DFT results

monoclinic LaHO2 (P21/m) (biaxial ε∥ = -4.5%, (001) plane) was studied in PBEsol, where its harmonic mean of the directional hole effective masses equals 3.171 m_0, its total energy per atom referenced to zero strain equals 27.78 meV/atom and its mean biaxial stress (tension positive) equals -7.697 GPa.

WMoSe4 (Pmmn) was studied in PBE+D3(BJ), where its harmonic mean of the directional hole effective masses equals 0.902 m_0.

Within r2SCAN, trigonal ZrSn4S8Se2 (P3m1) is found to have a harmonic mean of the directional hole effective masses of 0.593 m_0.

Within PBEsol, příbramite (CuSbSe2) (biaxial ε∥ = +1.5%, (001) plane) is found to have a harmonic mean of the directional hole effective masses of 1.262 m_0.

monoclinic WMo2S6 (Cm) (biaxial ε∥ = +3%, (001) plane) was studied in vdW-DF2, where its harmonic mean of the directional hole effective masses equals 0.803 m_0.

Within PBEsol, Li2ZrWO6 (R3) is found to have a harmonic mean of the directional hole effective masses of 2.242 m_0.

Within revPBE+D3(BJ), rhombohedral AgBiSeTe (R3m) (biaxial ε∥ = -1.2%, (11-20) plane) is found to have a harmonic mean of the directional hole effective masses of 0.252 m_0, a total energy per atom referenced to zero strain of 0.387 meV/atom and a mean biaxial stress (tension positive) of -0.166 GPa.

Within SCAN, ScGe2SbSe5 (P3m1) is found to have a harmonic mean of the directional hole effective masses of 0.472 m_0.

trigonal ordered ZnS0.5Se0.5 (P3m1) (biaxial ε∥ = +3%, (0001) plane) was studied in AM05, where its harmonic mean of the directional hole effective masses equals 0.343 m_0.

Within vdW-DF2, tetragonal CdSnO2 (P4mm) (remark: doubtful) is found to have a harmonic mean of the directional hole effective masses of 1.266 m_0.

Within PBE, SrPbTi2O6 (P4/mmm) (-1% uniaxial strain along [001]) (remark: doubtful) is found to have a harmonic mean of the directional hole effective masses of 1.680 m_0.

Within GLLB-SC, monoclinic In2Al2S3Se (Pm) (biaxial ε∥ = +1.5%, (010) plane) is found to have a harmonic mean of the directional hole effective masses of 0.599 m_0.

cubic KCdF3 (Pm-3m) (at 12 GPa) was studied in r2SCAN (remark: doubtful), where its harmonic mean of the directional hole effective masses equals 0.897 m_0.

Within PBE, cubic Pb2LaNbO6 (Fm-3m) is found to have a harmonic mean of the directional hole effective masses of 0.537 m_0.

trigonal Ca2PF (P-3m1) was studied in GLLB-SC (remark: doubtful), where its harmonic mean of the directional hole effective masses equals 0.753 m_0.

orthorhombic Si2As2O (Cmc21) (biaxially strained by -2.25% in the (100) plane, cell otherwise fixed) was studied in PBEsol, where its harmonic mean of the directional hole effective masses equals 0.512 m_0, its total energy per atom referenced to zero strain equals 4.041 meV/atom and its mean biaxial stress (tension positive) equals -1.421 GPa.